DFT results

Calculations on NiCuSn8 intermetallic (C222, orthorhombic) with SevenNet-l3i5 (machine-learned potential) yield an E_form of -0.04 eV/atom.